DFT results

We ran DD-PBE0 on HSE06 geometries on a hafnium monovacancy in polar orthorhombic HfO$_2$ (space group Pca2$_1$) (charge -3, spin 1/2, about C1 symmetry, nucleus: Hf with 7 O at 2.03 to 2.26 Å, 3.2 Å from the atom with the most spin) (remark: this charge is never the stable one; the electron may be partly the host's own; the isotropic part lacks core polarization) and found that its A$_{iso}$(¹⁷⁷Hf) is -2.97 MHz and its ¹⁷⁷Hf dipolar HFC A$_{dip}$ (A∥ = A$_{iso}$ + 2A_dip) is -0.13 MHz.